First-principles data

rVV10 run on Na₂IrNi (space group #160) finished: magnetic moment per atom = 0.3 μB per atom